crystal & case & functional & remark & C_Q (e²qQ/h) of ¹⁷O [MHz] \\
\hline
amorphous InGaZnO4 of low density (5.24 g/cm³) & O atom (bonded to 1 Ga and 2 Zn at 1.81 to 1.98 Å), defect-free, quenched sample 6 & LAK on r2SCAN geometries & such values missed their lab check; a learned potential made the glass & 4.89 \\